| Formula | Method | Remark | Distance to the nearest Cl atom (at its lowest site) [Å] | Height above the clean surface's outermost atom (at its lowest site) [Å] | Bader charge (at its lowest site) [e] | Magnitude of its Hirshfeld spin moment (at its lowest site) [μB] |
|---|---|---|---|---|---|---|
| single ruthenium adatom on the (111) surface of rhodium with quarter-monolayer chlorine coverage | DFT (PBEsol) | the adatom is metastable, as it's lower once it enters or rearranges the surface; functionals disagree on its spin; the added element's arrangement is assumed | 2.25 | 0.01 | 0.52 | 0.00 |